Calculated properties

Formula; Symmetry; Method; Remark; E_f [eV/atom]
Hf2Ta3Si4; P21/c; optB88-vdW; doubtful: it includes the strain energy of another functional's geometry; -0.67
AgAu2Cu2In; P3m1, No. 156; WC; doubtful: it includes the strain energy of another functional's geometry; 0.01